First-principles data

GGA-PBEsol predicts that Na2MnSnSTe3 (Cm) has a mean first-shell distance ⟨R⟩ for the Mn site of 2.294 Å.